PBE predicts that Cd2MgS3 (Imm2) has a V/N of 24.9 Å³ per atom. HSE06@PBE predicts that Cs2AgSbCl6 double perovskite (+1.2% (111) biaxial strain) has a theoretical minimum direct band gap of 3.313 eV. LDA predicts that NiAl5 (P4/mmm) has a N(E) within ~0.2 eV of EF of 0.381 states/eV per atom. r²SCAN gives β-cristobalite SiO2 (I-42d) (uniaxial [001] strain of -1%) an electron effective mass m* of 0.54 m_0. In the lab, SiO2 (amorphous) shows an electron mass of 0.5 m_e (film, tunnelling effective mass, thermally grown thin oxide, Fowler-Nordheim tunnelling). GFN1-xTB (tight binding) predicts that CuAu-ordered GaAlAs2 (P-4m2) has a V/N of 22.8 Å³ per atom. r²SCAN gives rhombohedral GeTe (-1% (0001) biaxial strain) (remark: without LO-TO splitting) a maximum zone-center phonon frequency (no LO-TO splitting) of 162 cm⁻¹. As measured, unstrained GeTe (rhombohedral, R3m) has a highest zone-centre phonon of 140 cm⁻¹ (A1 mode, Raman). PBEsol predicts that zinc-blende InP (F-43m) has an electron effective mass m* of 0.04 m_0. As measured, InP (F-43m) has an electron mass of 0.077 m_e (at Γ). PBE gives zinc-blende CdTe (F-43m) (-2.4% biaxial strain in the (001) plane) a mh* (harmonic average over directions) of 0.130 m_0, a ΔE vs. the undeformed cell of 5.094 meV atom⁻¹ and a half-trace of the in-plane stress tensor (compression negative) of -0.946 GPa. In the lab, unstrained CdTe (zincblende, F-43m) shows a hole mass of 0.63 m_e (300 K).